{"formula": "SrTiPt", "sg": "P4/nmm", "case": "on the lattice of SrHfPt", "xc": "PBEsol", "electron-phonon resistivity at 300 K [μΩ cm]": 32.1}
{"formula": "B4N3As", "sg": "P3m1", "case": "+1.2% biaxial strain in the (0001) plane", "xc": "r2SCAN", "electron-phonon resistivity at 300 K [μΩ cm]": 58.6}
{"formula": "beta-Ta2H", "sg": "C222", "xc": "r2SCAN", "electron-phonon resistivity at 300 K [μΩ cm]": 12.0}
{"formula": "Ti6ZnAs2", "sg": "P-62m", "xc": "r2SCAN", "electron-phonon resistivity at 300 K [μΩ cm]": 59.1}
{"formula": "LaCuZn2", "sg": "R3m", "xc": "r2SCAN", "electron-phonon resistivity at 300 K [μΩ cm]": 40.7}
{"formula": "LaPt2Al2", "sg": "P4/mmm", "xc": "PBEsol", "electron-phonon resistivity at 300 K [μΩ cm]": 21.7}
{"formula": "IrPd3Zn4", "sg": "P4/mmm", "xc": "PBEsol", "electron-phonon resistivity at 300 K [μΩ cm]": 6.5}
{"formula": "BaRh3Ga2", "sg": "P6/mmm", "xc": "PBEsol", "electron-phonon resistivity at 300 K [μΩ cm]": 13.4}
{"formula": "VMoGe4", "sg": "Cmmm", "xc": "r2SCAN", "electron-phonon resistivity at 300 K [μΩ cm]": 21.5}
{"formula": "V2NbC2", "sg": "C2/c", "xc": "r2SCAN", "electron-phonon resistivity at 300 K [μΩ cm]": 26.6}
{"formula": "Y2RuZn", "sg": "P4/mmm", "xc": "r2SCAN", "electron-phonon resistivity at 300 K [μΩ cm]": 20.3}
{"formula": "Hf2WB2", "sg": "P4/mbm", "xc": "PBEsol", "electron-phonon resistivity at 300 K [μΩ cm]": 13.5}
{"formula": "NbNiSi", "sg": "P63mc", "xc": "r2SCAN", "electron-phonon resistivity at 300 K [μΩ cm]": 83.2}
{"formula": "TiZrGe", "sg": "Pmm2", "xc": "PBEsol", "electron-phonon resistivity at 300 K [μΩ cm]": 45.9}
{"formula": "Ti3In", "sg": "I4/mmm", "xc": "PBEsol", "electron-phonon resistivity at 300 K [μΩ cm]": 39.2}
{"formula": "CuAl7", "sg": "P-1", "xc": "r2SCAN", "electron-phonon resistivity at 300 K [μΩ cm]": 5.0}